Computed values

An In atom (with a share of the trapped electrons; neighbours O at 2.16, 2.24, 2.24, 2.29 and 2.43 Å; nearest metal Zn at 2.66 Å; 2.57 Å from the defect) at interstitial H (charge -1; as a hydroxyl; nearest metals Zn at 2.5 Å, In at 2.6 Å, Ga at 2.6 Å, Zn at 2.6 Å and Zn at 2.7 Å) in amorphous In-Ga-Zn oxide (In:Ga:Zn = 2:1:2) was studied in r²SCAN (remark: not checked against measurements; a learned potential made the glass; it may ionize in a larger cell; metals trap two of the electrons, and in HSE06 such forms are almost never as stable as charge +1; without the cell's charged background, about 0.2 eV higher per unit of positive charge; with the core hole its sign may differ), where its initial-state indium 1s core-electron binding energy minus its mean value in the film without defects equals -0.03 eV and its In 1s BE shift (initial state only, same atom, defective minus pristine) equals -0.05 eV.
Within GGA-PBEsol, PbTiO₃ perovskite ((001) epilayer, -1% equibiaxial strain, Cm symmetry, pseudocubic axes chosen so that a ≤ b) (remark: the same calculation in PBEsol on the r2SCAN+rVV10 structure missed its lab check; functionals give different space groups) is found to have an optical dielectric constant along the a axis of 7.55, an ε∞ along b of 7.55 and an electronic (ion-clamped) permittivity along c of 7.49.
Within r²SCAN, a Zn atom (neighbours O at 1.90, 1.91 and 1.93 Å; nearest metal Zn at 3.09 Å; 2.34 Å from the defect) at an O vacancy (charge +2; the missing O was bonded to 4 Zn; nearest metals Zn at 1.9 Å, Zn at 2.3 Å, Zn at 2.3 Å, Zn at 2.6 Å and Zn at 3.1 Å) in amorphous InZnO_x (In/Zn = 1/5) (remark: such values missed their lab check; a learned potential made the glass) is found to have an electric quadrupole interaction constant C_Q(⁶⁷Zn) of 51.6 MHz and a quadrupole asymmetry parameter η of 0.27.
Within HSE06 (partly with r²SCAN force constants) + T-matrix and Boltzmann transport, Mgᵢ in 4H-silicon carbide in P6₃mc (polytype 4H, defect charge +2, defect conc. 1E20/cm3, excl. free-carrier scattering, directional avg.) (remark: the same calculation in r2SCAN missed its lab check on dopants that give free carriers; the defect's scattering is probably a little low; from a small supercell, whose images affect the defect strongly) is found to have a phonon thermal conductivity at room temperature including only the defect's force-constant perturbation and not its mass of 330 W m-1 K-1.
Within RPBE ΔSCF on r²SCAN+rVV10 geometries, an O atom (in CO; bonded to C) of reacted Ni(CO)4 (split into C3NiO3 (on Al and Ni) and CO (on Ni)) on bare NiAl(110) (coverage 1.08 per nm²) (remark: not checked against measurements; other products may be lower) is found to have an O 1s CLS vs. C-bonded O in gas-phase Ni(CO)₄ (WF of the adsorbate-free surface added) of -3.13 eV.
Within r²SCAN+rVV10, Lu-doped wurtzite Al₀.₆₇Sc₀.₃₃N with Lu on 8.33% of cation sites (zero stress, one Al₂₈Sc₁₆Lu₄N₄₈ special quasirandom structure (SQS)) (remark: this method missed its lab check) is found to have an electromechanical coupling coefficient k_t² of 23.5 %.
Within ωB97X-D3(BJ), gaseous SiS⁻ (doublet, anion of: silicon monosulfide) is found to have a Hirshfeld atomic charge of Si of -0.42 e, a Hirshfeld atomic charge of S of -0.58 e, a Hirshfeld spin population on the Si atom of 0.81 and a Hirshfeld spin population on the S atom of 0.20.
the gas-phase reaction Pt(nacnac)2 → Pt(nacnac) + nacnac (nacnac: N,N'-dimethyl-2,4-pentanediiminato) was studied in ωB97M-V//PBE0-D3(BJ) (remark: not checked against measurements), where its BDE at 298 K equals 404.8 kJ/mol, its G(products) − G(reactants) at 298 K and 1 bar equals 322 kJ/mol, its G(products) − G(reactants) at 500 K and 1 bar equals 266 kJ/mol and its G(products) − G(reactants) at 700 K and 1 bar equals 212 kJ/mol.
the gas-phase dissociation SnCl2(AsH3)⁺ → SnCl(AsH3)⁺ + Cl was studied in ωB97M-V//ωB97X-D3(BJ) (remark: not checked against measurements), where its energy of dissociation at 0 K equals 1.65 eV.
Within r²SCAN+rVV10, the band of the antisymmetric Si-Cl stretch of Cl bonded to Si (one mode per cell) at the reacting site after the step SiH2Cl2(g) → SiHCl2* + H* (at neighbouring atoms of two dimers in one row (bare Ge and bare Ge)) on clean Si(001)-(2×1) surface (simulation cell of 2.4 nm²) (remark: not checked against measurements; this method's intensities are noisy on Si and Ge, and weak ones by twofold or more; the product may have lower forms) is found to have an infrared intensity I⊥ (per cell, field perpendicular to the surface plane) of 14 km/mol.
gaseous PH2(NH2) (name: aminophosphine) was studied in B2GP-PLYP-D3(BJ)//ωB97X-D3(BJ) (remark: not checked against measurements), where its vertical IP equals 9.77 eV and its IE_ad equals 8.42 eV.
Within RPBE//rev-vdW-DF2, cyclo[CCH(O)CH₂CH₂CCHCH₂CH₂]* → cyclo[CCH(O)CH₂CH₂CCHCH₂CH]* + H* on Ru(0001) is found to have an ETS − EIS, with the adsorbed reactant as initial state of 0.38 eV.
an adlayer of SiH3 on Si-terminated tetragonal WSi2(112) (1.24 nm² cell) was studied in rev-vdW-DF2, where its Φ at 7.2 adsorbates per nm² equals 4.87 eV, its layer-averaged Bader charge of the adsorbates at a surface density of 7.2 nm⁻² equals -0.01 e, its Φ at 9.6 adsorbates per nm² equals 4.74 eV and its layer-averaged Bader charge of the adsorbates at a surface density of 9.6 nm⁻² equals -0.08 e.
Pt2CuIn in P4/mmm was studied in r²SCAN + spin-orbit coupling + Boltzmann transport (remark: the same calculation in r2SCAN missed its lab check), where its λa at 295 K, electron mean free path from (ρλ)_a/ρph,a equals 18.9 nm, its electron mean free path λ along c at 295 K, from the ρλ product and the phonon-limited resistivity equals 19.9 nm, its electron mean free path along [100], weighted by contribution to the current, at 295 K equals 20.1 nm and its current-weighted average electronic mean free path in the c direction at 295 K equals 21.2 nm.
Zr on B's site in zinc-blende BP in F-43m was studied in DD-RSH-CAM, where its shortest Zr–P bond length, q = +1 equals 2.30 Å, its zirconium displacement from the lattice site in the +1 charge state equals 0.90 Å, its shortest Zr–P bond length, q = 0 equals 2.34 Å and its zirconium displacement from the lattice site in the 0 charge state equals 0.88 Å.
CdPd₅Se in P4/mmm (geometry optimized at the r²SCAN level) was studied in GGA-PBEsol, where its G/A (ballistic) across (001) equals 0.297 ×10¹⁵ S/m², its G/A (ballistic) across (100) equals 0.276 ×10¹⁵ S/m², its G/A (ballistic) across (110) equals 0.288 ×10¹⁵ S/m², its G/A (ballistic) across (101) equals 0.294 ×10¹⁵ S/m² and its G/A (ballistic) across (111) equals 0.291 ×10¹⁵ S/m².
an O vacancy in amorphous In-Zn oxide (In:Zn = 1:1) (162-atom sample no. 6) was studied in HSE06 (relaxed in HSE06) + transition-state theory with r²SCAN prefactors (remark: a learned potential made the glass; not checked against measurements), where its activation energy of the defect's diffusivity at charge +2, 100 to 400 °C equals 1.22 eV and its log10 of the pre-exponential factor of the diffusion coefficient in cm²/s, q = +2, from 100 to 400 °C equals -2.3.
Within r²SCAN, a Zn atom (bonded to 4 O at 1.95 to 2.06 Å) in amorphous InGaZnO4 (cooled at 3 K/ps) (defect-free, quenched sample 5) (remark: such values missed their lab check; a learned potential made the glass; the sign means little, as η is near 1) is found to have an electric quadrupole interaction constant C_Q(⁶⁷Zn) of 13.6 MHz and a quadrupole asymmetry parameter η of 0.91.
Within ωB97X-D3(BJ), gaseous TiCpMe⁺ (doublet, cation of: (cyclopentadienyl)(methyl)titanium) is found to have a Hirshfeld atomic charge of Ti of 0.77 e, a q_Hirshfeld(Cp) of 0.30 e, a Hirshfeld charge on the CH₃ ligand of -0.07 e, a Hirshfeld spin population on the Ti atom of 0.99, a Hirshfeld spin on Cp of 0.04 and a Hirshfeld spin on the Me ligand of -0.03.
Within GGA-PBEsol, Heᵢ migration in diamond (carbon) (path: the lowest for long-range travel, charge 0) is found to have an activation barrier for hopping of 2.24 eV.
the product complex of the gas-phase reaction Hf(CH3CH(CH3)O)4 + SiH3OH → Hf(CH3CH(CH3)O)3(OSiH3) + CH3CH(CH3)OH (singlet; second reactant: a molecular model of a lone silanol, in its smallest model; surface modeled: silica) was studied in ωB97M-V//ωB97X-D3(BJ) (remark: not checked against measurements), where its enthalpy at 298 K with respect to the infinitely separated reactants equals -89.5 kJ/mol.
the aqueous cleavage of the Si-H bond of Si(SiH3)(NH2)(OH)-H (a cluster model of silicon with nitrogen) by HF2⁻ (with 3 extra explicit water molecules and 1 M etchant, via an associative route) was studied in ωB97M-V/SMD//B3LYP-D4 (remark: this method missed its lab check), where its Gibbs free energy of the reactant complex relative to the separated reactants at 25 °C equals 27.6 kJ/mol, its G_rel of the 1st TS (forming Si–F bond, 25 °C, zero at separated reactants) equals 35.4 kJ/mol, its relative Gibbs energy of intermediate 1 (adduct, 25 °C, separated reactants = 0) equals -26.0 kJ/mol, its Gibbs free energy ΔG at 25 °C of the second transition state, in which the Si–O bond forms and hydrogen is transferred, referenced to infinitely separated reactants equals 48.2 kJ/mol, its Gibbs energy ΔG of the 2nd intermediate (addition complex) relative to the infinitely separated reactants at 25 °C equals 11.5 kJ/mol and its Gibbs energy of the third transition state relative to the separated reactants (Si-H breaks and H transfer, 25 °C) equals 41.0 kJ/mol.
Within GGA-PBEsol, vacancy-compensated Bi-doped Pca2₁ ZrO₂, Bi on 18.8% of cation sites and vacancies on 4.69% of O sites (zero external stress, single Zr₂₆Bi₆O₆₁ SQS cell, concerted ferroelectric switching by O migration across the cation layers via Pbcm) (remark: the same calculation in r2SCAN+rVV10 missed its lab check; a more distorted form of the stress-free polar phase is lower; real films switch at far lower fields) is found to have an intrinsic coercive field from the maximum slope of the switching path, forward of 15.8 MV/cm and an intrinsic coercive field from the maximum slope of the switching path, backward of 10.7 MV/cm.
Within optB88-vdW//rev-vdW-DF2, CHCHCH adsorbate on the aluminum-terminated (001) face of θ-CuAl₂ (remark: the same calculation in rev-vdW-DF2 missed its lab check) is found to have a ΔEf [CH₄(g)/H₂(g) reference] of 2.74 eV.